Simulation summary

Hf3Ru2Ir intermetallic (No. 123)
functional: GGA-PBEsol
average volume per atom: 17 Å^3/atom

Cs2ZnCl2F3 (Cmmm)
functional: SevenNet-l3i5 (machine-learned potential)
remark: doubtful: the cell and its end members may not have kept one structure
mixing enthalpy with respect to P4/mmm Cs2ZnF5 and P4/mmm Cs2ZnCl5: -53.54 meV/atom

AgSr2LaSe4 (silver strontium lanthanum selenide) (No. 10)
functional: PET-OMat-S (machine-learned potential)
ΔHf: -1.6 eV atom⁻¹

Ga4AlN5 (I-4)
functional: r2SCAN meta-GGA
mass density: 5.585 g/cm^3
average nearest-neighbor distance: 1.916 Å
lattice parameter a: 7.070 Å
c: 4.472 Å
average N-site bond length (4 nearest neighbors): 1.937 Å

2H-SiC (P63mc), +4.5% shear strain between [1-100] and [11-20]
functional: r2SCAN+D4
static dielectric constant κ: 10
experiment: unstrained SiC (phase not stated): static permittivity = 10.03

Zn6Se5Te (No. 156)
functional: HSE12
calculated band gap: 1.8 eV

AlBP2 (No. 31), under uniaxial strain of +1.6% in the [001] direction
functional: r2SCAN meta-GGA
strain-induced change in total energy: 2.720 meV/atom
longitudinal stress in uniaxial tension (+) or compression (−): 3.518 GPa

PdCd2 intermetallic (No. 164)
functional: GGA-PBEsol
elastic stiffness constant C13: 70.48 GPa
elastic stiffness constant C33: 147.4 GPa
elastic stiffness constant C44: 17.28 GPa
ν (Hill average): 0.399
longitudinal sound velocity vl (polycrystalline): 3.369 km s⁻¹
polycrystalline transverse sound velocity: 1.379 km s⁻¹

Ti3Se (titanium selenide) (No. 63), fixed Ti3S cell
functional: MACE-MPA-0 (machine-learned potential)
lowest zone-centre optic mode frequency (negative when imaginary): 103.1 1/cm

TaV2SiC4 (P3m1)
functional: HISS
average volume per atom: 11 Å^3/atom

KTlPb2Br6 (R3)
functional: MACE-MPA-0 (machine-learned potential)
elastic stiffness constant C44: 7.51 GPa
ν (Hill average): 0.366
longitudinal sound velocity vl (polycrystalline): 2.317 km s⁻¹
polycrystalline transverse sound velocity: 1.066 km s⁻¹
Debye temperature from elastic wave velocities: 104.3 K

ordered ZnGeP1.5Sb0.5 (No. 5)
functional: GGA-PBEsol
average volume per atom: 22 Å^3/atom

Hf5S (hafnium sulfide) (No. 12)
functional: GGA-PBEsol
ΔHf: -0.3 eV atom⁻¹

LaBr2I (No. 63)
functional: GGA-PBEsol
effective mass of electrons: 1.19 m_0

SiTe2 (silicon ditelluride) (No. 122), under uniaxial strain of -1.6% in the [001] direction
functional: GGA-PBEsol
average volume per atom: 32 Å^3/atom

Hf2RuAu intermetallic (No. 225), fixed Hf2RuCu cell
functional: r2SCAN meta-GGA
average nearest-neighbor distance: 2.799 Å
average Au-site bond length (8 nearest neighbors): 2.799 Å

Cs2NaIrCl6 (Fm-3m), +1.6% uniaxial strain along [110]
functional: DFT-LDA
remark: doubtful
mean clamped-ion dielectric constant: 3.339
isotropically averaged refractive index n(λ → ∞): 1.827

RbAlSbH (No. 156)
functional: GGA-PBEsol
effective mass of electrons: 0.14 m_0

ZrSiC2 (No. 156)
functional: DFT-LDA
calculated minimum vertical band gap: 0.895 eV

IrCu8 intermetallic (No. 139), under uniaxial strain of -0.75% in the [110] direction
functional: PET-MAD-S 1.6 (machine-learned potential)
average volume per atom: 12 Å^3/atom

layered lithium niobite, ε_biax = +1.6% in the (11-20) plane
functional: GGA-PBEsol
lowest zone-centre optic mode frequency (negative when imaginary): 62.00 1/cm

ZnGaSnBi2Sb (No. 44)
functional: GGA-PBEsol
average volume per atom: 32 Å^3/atom

Hf2N2Se (No. 71)
functional: WC
remark: doubtful
effective mass of electrons: 0.40 m_0

wurtzite GaN (P63mc)
functional: GGA-PBEsol
bulk modulus: 188 GPa
experiment: bulk modulus = 210 GPa (wurtzite, 300 K, adiabatic, from the measured elastic constants)

GeBiSe3 (R-3), on the lattice of SiBiSe3
functional: PET-OMat-S+D3(BJ) (machine-learned potential)
remark: without LO-TO splitting
ω_max(Γ): 308 1/cm

Hf2SiC (No. 194)
functional: MS2
ΔHf: -0.8 eV atom⁻¹

BaCa3Sn8 (R32)
functional: GGA-PBEsol
remark: without LO-TO splitting
ω_max(Γ): 182 1/cm

cubic boron monoarsenide (No. 216), under uniaxial strain of +3% in the [001] direction
functional: GGA-PBEsol
strain-induced change in total energy: 9.350 meV/atom
longitudinal stress in uniaxial tension (+) or compression (−): 7.437 GPa

ordered In0.5Ga0.5As0.25P0.5Sb0.25 (No. 3), biaxially strained by +2% in the (100) plane, cell otherwise fixed
functional: GGA-PBEsol
calculated band gap: 0.0 eV

CrSi2 (chromium disilicide) (No. 70), biaxially strained by +3% in the (001) plane, cell otherwise fixed
functional: HSE06 hybrid DFT
lowest zone-centre optic mode frequency (negative when imaginary): 174.6 1/cm

MgPSe (Pmn21)
functional: HSE06 hybrid DFT
remark: doubtful: it includes the strain energy of another functional's geometry
ΔHf: -0.5 eV atom⁻¹

Ba4AlGa3O10 (Fmm2)
functional: r2SCAN meta-GGA
remark: doubtful
harmonic mean of the directional hole effective masses: 2.155 m_0